Computed values

When PrMg2(100) [Fd-3m] on top of PbS(100) [Fm-3m] is calculated with r2SCAN+rVV10 with HSE06 band edges (remark: this method failed a lab check: a barrier's change between two metals on one substrate; 4f levels left out), the hole barrier is 0.15 eV. When ScAlN2(010) [Pmc21] [wurtzite (10-10)]/Zr3GeO8(001) [I-42m] is calculated with r2SCAN+rVV10 with HSE06 band edges, the valence offset (film less substrate) is 2.24 eV and the conduction offset (film less substrate) is 0.73 eV.